First-principles data

amorphous In-Ga-Zn oxide (In:Ga:Zn = 3:2:1), O atom (bonded to 4 In at 2.06 to 2.54 Å), defect-free, quenched sample 2; LAK on r2SCAN geometries (remark: such values missed their lab check; a learned potential made the glass); ¹⁷O C_Q 2.28 MHz
a single Mo adatom at a close-packed step, with Sn in every second site of its edge, of Mo(110); r2SCAN+rVV10 (remark: this method missed its lab check on metal adatoms; the adatom is metastable, as it's lower once it enters or rearranges the surface; the slab's magnetism may be an artefact; the added element's arrangement is assumed); adatom adsorption energy at the lower step edge, referenced to the isolated atom (negative if bound) -5.276 eV
Mo(NH)Br3 adsorbate on the mixed molybdenum/nitrogen termination of beta-Mo2N(001); rev-vdW-DF2 (remark: the program warned about an electronic state); net Bader charge of the adsorbate -1.19 e; Δφ on adsorption at 1.08 nm² per adsorbate 0.06 eV; upper end of the adsorbate's harmonic vibrational spectrum 3363 cm-1
solid Cu(C14H28N3OS)2 (C14H28N3OS has SMILES CC(C)N(C(=O)N=C([S-])N(C(C)C)C(C)C)C(C)C), molecular crystal, space group P-1, 1 formula unit per primitive cell; r2SCAN+rVV10//rev-vdW-DF2 (remark: the same calculation in rev-vdW-DF2 missed its lab check on differences between like compounds); sublimation energy excluding zero-point and thermal contributions 216.7 kJ/mol; Δ_subH at 298 K 214.2 kJ/mol
amorphous In-Ga-O with In:Ga = 1:2, nearest metal to an H on metal at interstitial H (charge -1); LAK on r2SCAN geometries (remark: such values missed their lab check, which had only other elements; a learned potential made the glass; some sites include a lasting rearrangement of the glass; most sites probably have a lower form); unsigned ¹¹⁵In QCC (C_Q), avg. of 4 In sites 257 MHz; lower end of the range of ¹¹⁵In C_Q magnitudes at 4 indium sites 202 MHz; ¹¹⁵In C_Q magnitude (max. of 4 In sites) 364 MHz; site-to-site variation in the absolute ¹¹⁵In quadrupole coupling constant C_Q (1σ, 4 indium sites) 75 MHz
amorphous form of AlF3, reaction Al* + 3 F* + 2 Hacac(g) → Al vacancy + AlF(acac)2(g) + 2 HF(g) at a top Al atom (originally bonded to 5 F), 1.39 nm² cell; ωB97M-V//r2SCAN+rVV10 (remark: r2SCAN+rVV10 missed its lab check on which materials etch; one site of one small amorphous model); net reaction energy per atom removed 3.02 eV
gas-phase reaction TiCl2(NMe2)2 → TiCl(NMe2)2 + Cl; PBE0-D3(BJ); interatomic distance from titanium to the chlorine atom of the leaving ligand in the reactant 2.241 Å; total Wiberg-Mayer bond index to the leaving ligand 0.83; relaxed bond force constant k_relaxed for the bond that dissociates 204 N/m; Bader charge of the leaving ligand in the reactant -0.65 e; electronic dissociation energy to unrelaxed fragments 473 kJ/mol
neutral Br atom interacting with a neutral Ta atom in vacuum, lowest electronic state found, relative to the separate atoms; scalar-relativistic CCSD(T) (remark: not checked against measurements; lacks spin-orbit coupling, which matters here; less sure, as one determinant describes the pair poorly); pair interaction energy at an interatomic distance of 1.8 Å 2.747 eV; pair interaction energy at an interatomic distance of 2 Å -1.652 eV; pair interaction energy at an interatomic distance of 2.2 Å -3.284 eV